Computed values

[r2SCAN+rVV10] W adatom on Ru(0001): nearest-neighbour distance to Ru at the saddle point for the most facile hop = 2.26 Å, z_TS − z_top(clean) for the lowest-barrier hop = 1.71 Å, atoms-in-molecules (AIM) charge at the saddle point of the minimum-barrier hop = 0.47 e, abs(m_s) of the adatom from Hirshfeld partitioning, saddle point of the lowest-barrier hop = 0.00 Bohr magnetons